{"formula": "O6PtSc2Zr", "sg": "Cmmm, no. 65", "xc": "HSE06", "theoretical electronic band gap [eV]": 2.2}
{"formula": "SnW2Se6", "sg": "P-1", "xc": "r2SCAN+rVV10", "density [g/cm3]": 6.90, "energy above the convex hull of competing phases [meV atom⁻¹]": 52, "cohesive energy per atom [eV/atom]": 4.56}
{"formula": "AuIn2Bi", "sg": "R-3m", "xc": "r2SCAN+rVV10", "enthalpy of formation [eV/atom]": -0.2}
{"formula": "V2O5 (divanadium pentoxide)", "sg": "P21/c, no. 14", "case": "element: Li", "xc": "r2SCAN", "theoretical specific capacity for lithium insertion [mAh/g]": 72}
{"formula": "Bi2SnTe5", "sg": "C2", "xc": "r2SCAN+rVV10", "theoretical minimum direct band gap [eV]": 0.55}
{"formula": "Ir3Mn2Zr", "sg": "P-3m1, no. 164", "xc": "r2SCAN", "density [g/cm3]": 14.08, "energy above the convex hull of competing phases [meV atom⁻¹]": 107, "cohesive energy per atom [eV/atom]": 6.15, "DOS at E_F [per eV per atom]": 0.47}
{"formula": "DyFeO3 (dysprosium ferrite)", "sg": "R3c, no. 161", "case": "transition: Néel", "xc": "HSE06 fit to orders, Monte Carlo", "antiferromagnetic ordering temperature T_N by HSE06 total-energy mapping [K]": 528, "measured": "DyFeO3 (perovskite, Pnma): Néel temperature = 645 K (Fe sublattice)"}
{"formula": "Cd5FeMg2O16Sn4", "sg": "P2, no. 3", "xc": "r2SCAN+U", "maximum local moment m_max [μB]": 3.49, "magnetization [T]": 0.00, "min(E_non-FM) − E_FM [meV per magnetic atom]": -2}
{"formula": "As2LaTi", "sg": "Pbcm, no. 57", "case": "spin polarisation off", "xc": "r2SCAN+rVV10", "enthalpy of formation [eV/atom]": -1.3}
{"formula": "IrLi4O4", "sg": "I4/m, no. 87", "xc": "r2SCAN", "density [g/cm3]": 5.03, "energy above the convex hull of competing phases [meV atom⁻¹]": 24, "cohesive energy per atom [eV/atom]": 4.44}
{"formula": "Fe4KN4", "sg": "Cmmm, no. 65", "xc": "r2SCAN", "enthalpy of formation [eV/atom]": 0.0}
{"formula": "Cu3Ni3Te", "sg": "C2/m, no. 12", "xc": "r2SCAN", "remark": "the magnetic order is undecided", "maximum local moment m_max [μB]": 0.62, "magnetization [T]": 0.04, "magnitude of the spin polarization at the Fermi level [%]": 3, "min(E_non-FM) − E_FM [meV per magnetic atom]": -1}